{"formula": "BaZn2(BO3)2", "sg": "P212121", "xc": "r2SCAN", "mean linear thermal expansion (1000 K) [ppm/K]": 9.5, "mean linear thermal expansion (1300 K) [ppm/K]": 9.6}
{"formula": "Sr3MgGeN4", "sg": "Pnna", "xc": "r2SCAN", "mean linear thermal expansion (100 K) [ppm/K]": 5.5, "mean linear thermal expansion (200 K) [ppm/K]": 8.8, "mean linear thermal expansion (300 K) [ppm/K]": 10.4, "mean linear thermal expansion (400 K) [ppm/K]": 11.1, "mean linear thermal expansion (500 K) [ppm/K]": 11.5, "mean linear thermal expansion (700 K) [ppm/K]": 11.9}
{"formula": "Cd3ZnTe4", "sg": "P-43m", "xc": "r2SCAN+rVV10", "mean linear thermal expansion (100 K) [ppm/K]": 3.5, "mean linear thermal expansion (200 K) [ppm/K]": 5.5, "mean linear thermal expansion (300 K) [ppm/K]": 6.0, "mean linear thermal expansion (400 K) [ppm/K]": 6.2, "mean linear thermal expansion (500 K) [ppm/K]": 6.2, "mean linear thermal expansion (700 K) [ppm/K]": 6.3}
{"formula": "rutile-type iridium dioxide", "experimental value": "linear thermal expansion coefficient 3.8 10⁻⁶/K (in the basal plane, 300 K)", "xc": "r2SCAN", "mean linear thermal expansion (100 K) [ppm/K]": 0.9, "mean linear thermal expansion (200 K) [ppm/K]": 2.2, "mean linear thermal expansion (300 K) [ppm/K]": 3.3, "mean linear thermal expansion (400 K) [ppm/K]": 4.1, "mean linear thermal expansion (500 K) [ppm/K]": 4.6, "mean linear thermal expansion (700 K) [ppm/K]": 5.1}
{"formula": "rock-salt scandium monosulfide", "xc": "r2SCAN", "mean linear thermal expansion (100 K) [ppm/K]": 7.1, "mean linear thermal expansion (200 K) [ppm/K]": 11.6, "mean linear thermal expansion (300 K) [ppm/K]": 13.1, "mean linear thermal expansion (400 K) [ppm/K]": 13.7, "mean linear thermal expansion (500 K) [ppm/K]": 14.1, "mean linear thermal expansion (700 K) [ppm/K]": 14.4}
{"formula": "In8SbAs7", "sg": "F-43m", "xc": "r2SCAN+rVV10", "mean linear thermal expansion (100 K) [ppm/K]": 2.3, "mean linear thermal expansion (200 K) [ppm/K]": 4.6, "mean linear thermal expansion (300 K) [ppm/K]": 5.1, "mean linear thermal expansion (400 K) [ppm/K]": 5.3, "mean linear thermal expansion (500 K) [ppm/K]": 5.5, "mean linear thermal expansion (700 K) [ppm/K]": 5.5}
{"formula": "stannite Cu2ZnSiTe4", "sg": "I-42m", "xc": "r2SCAN+rVV10", "mean linear thermal expansion (100 K) [ppm/K]": 5.4, "mean linear thermal expansion (200 K) [ppm/K]": 8.3, "mean linear thermal expansion (300 K) [ppm/K]": 9.1, "mean linear thermal expansion (400 K) [ppm/K]": 9.4, "mean linear thermal expansion (500 K) [ppm/K]": 9.5, "mean linear thermal expansion (700 K) [ppm/K]": 9.7}
{"formula": "BaZnGe", "sg": "P63/mmc", "xc": "r2SCAN", "mean linear thermal expansion (100 K) [ppm/K]": 12.0, "mean linear thermal expansion (200 K) [ppm/K]": 14.4, "mean linear thermal expansion (300 K) [ppm/K]": 15.0, "mean linear thermal expansion (400 K) [ppm/K]": 15.2, "mean linear thermal expansion (500 K) [ppm/K]": 15.3, "mean linear thermal expansion (700 K) [ppm/K]": 15.4}
{"formula": "dihafnium silicide", "sg": "I4/mcm", "xc": "r2SCAN", "mean linear thermal expansion (1000 K) [ppm/K]": 7.6, "mean linear thermal expansion (1300 K) [ppm/K]": 7.7}
{"formula": "2H-tin(IV) sulfide", "xc": "r2SCAN+rVV10", "mean linear thermal expansion (1000 K) [ppm/K]": 11.9}
{"formula": "2H-YCuO2", "sg": "P63/mmc", "xc": "r2SCAN", "mean linear thermal expansion (100 K) [ppm/K]": -1.2, "mean linear thermal expansion (200 K) [ppm/K]": 1.2, "mean linear thermal expansion (300 K) [ppm/K]": 2.5, "mean linear thermal expansion (400 K) [ppm/K]": 3.2, "mean linear thermal expansion (500 K) [ppm/K]": 3.5, "mean linear thermal expansion (700 K) [ppm/K]": 3.9}
{"formula": "tetragonal Nb4N3", "xc": "r2SCAN", "mean linear thermal expansion (1000 K) [ppm/K]": 8.5, "mean linear thermal expansion (1300 K) [ppm/K]": 8.6}
{"formula": "Al", "sg": "Fm-3m", "xc": "r2SCAN", "mean linear thermal expansion (1000 K) [ppm/K]": 19.1}
{"formula": "Nb5N6", "sg": "P63/mcm", "xc": "r2SCAN", "mean linear thermal expansion (100 K) [ppm/K]": 2.6, "mean linear thermal expansion (200 K) [ppm/K]": 4.8, "mean linear thermal expansion (300 K) [ppm/K]": 6.1, "mean linear thermal expansion (400 K) [ppm/K]": 6.8, "mean linear thermal expansion (500 K) [ppm/K]": 7.2, "mean linear thermal expansion (700 K) [ppm/K]": 7.7}
{"formula": "magnesium tantalate", "sg": "P42/mnm", "xc": "r2SCAN", "mean linear thermal expansion (100 K) [ppm/K]": 3.2, "mean linear thermal expansion (200 K) [ppm/K]": 5.5, "mean linear thermal expansion (300 K) [ppm/K]": 6.9, "mean linear thermal expansion (400 K) [ppm/K]": 7.6, "mean linear thermal expansion (500 K) [ppm/K]": 8.0, "mean linear thermal expansion (700 K) [ppm/K]": 8.4}
{"formula": "MnP-type rhodium monoarsenide", "xc": "r2SCAN", "mean linear thermal expansion (100 K) [ppm/K]": 7.8, "mean linear thermal expansion (200 K) [ppm/K]": 10.5, "mean linear thermal expansion (300 K) [ppm/K]": 11.2, "mean linear thermal expansion (400 K) [ppm/K]": 11.5, "mean linear thermal expansion (500 K) [ppm/K]": 11.7, "mean linear thermal expansion (700 K) [ppm/K]": 11.8}
{"formula": "Nb3Au2", "sg": "I4/mmm", "xc": "r2SCAN", "mean linear thermal expansion (100 K) [ppm/K]": 6.5, "mean linear thermal expansion (200 K) [ppm/K]": 8.3, "mean linear thermal expansion (300 K) [ppm/K]": 8.7, "mean linear thermal expansion (400 K) [ppm/K]": 8.9, "mean linear thermal expansion (500 K) [ppm/K]": 9.0, "mean linear thermal expansion (700 K) [ppm/K]": 9.1}
{"formula": "La3Pt4Zn4", "sg": "Immm", "xc": "r2SCAN", "mean linear thermal expansion (1000 K) [ppm/K]": 13.4}
{"formula": "MgZn3O4", "sg": "Cm", "xc": "r2SCAN", "mean linear thermal expansion (200 K) [ppm/K]": 2.5, "mean linear thermal expansion (300 K) [ppm/K]": 4.3, "mean linear thermal expansion (400 K) [ppm/K]": 5.3, "mean linear thermal expansion (500 K) [ppm/K]": 5.8, "mean linear thermal expansion (700 K) [ppm/K]": 6.3, "mean linear thermal expansion (1000 K) [ppm/K]": 6.6}
{"formula": "X2-yttrium monosilicate", "xc": "r2SCAN", "mean linear thermal expansion (1300 K) [ppm/K]": 7.3}
{"formula": "bcc chromium metal", "experimental value": "linear thermal expansion coefficient 6.2 10⁻⁶/K (bcc, 293 K)", "xc": "r2SCAN", "mean linear thermal expansion (100 K) [ppm/K]": 5.7, "mean linear thermal expansion (200 K) [ppm/K]": 10.7, "mean linear thermal expansion (300 K) [ppm/K]": 12.2, "mean linear thermal expansion (400 K) [ppm/K]": 12.8, "mean linear thermal expansion (500 K) [ppm/K]": 13.1, "mean linear thermal expansion (700 K) [ppm/K]": 13.3}
{"formula": "1T-SnSe2", "sg": "P-3m1", "xc": "r2SCAN+rVV10", "mean linear thermal expansion (100 K) [ppm/K]": 8.7, "mean linear thermal expansion (200 K) [ppm/K]": 10.6, "mean linear thermal expansion (300 K) [ppm/K]": 11.0, "mean linear thermal expansion (400 K) [ppm/K]": 11.2, "mean linear thermal expansion (500 K) [ppm/K]": 11.2, "mean linear thermal expansion (700 K) [ppm/K]": 11.3}
{"formula": "barium dititanate", "sg": "C2", "xc": "r2SCAN", "mean linear thermal expansion (100 K) [ppm/K]": 5.7, "mean linear thermal expansion (200 K) [ppm/K]": 8.9, "mean linear thermal expansion (300 K) [ppm/K]": 10.2, "mean linear thermal expansion (400 K) [ppm/K]": 10.9, "mean linear thermal expansion (500 K) [ppm/K]": 11.3, "mean linear thermal expansion (700 K) [ppm/K]": 11.6}
{"formula": "Cr2N", "sg": "P-31m", "xc": "r2SCAN", "mean linear thermal expansion (1000 K) [ppm/K]": 11.8, "mean linear thermal expansion (1300 K) [ppm/K]": 12.1}